Simulation summary

Formula, Theory, Remark, Bond-breaking enthalpy at 298 K [kJ mol⁻¹]
gas-phase reaction GaH3(NMe3) → GaH3 + NMe3, ωB97M(2)//PBE0-D3(BJ), this method missed its lab check, 110.3